V_O defect in a stack of a-SiO₂ sandwiched between TaN(001) electrodes, with added O at an areal density of 4.0 nm⁻², 3.9 Å from the electrode's outer plane at interface 2, in the amorphous SiO2, at a site bonded to 2 Si, 8.0×10¹³ per cm² | hybrid DFT (HSE06) (remark: one site in one model) | smallest Si-Si separation across the vacancy: 2.31 Å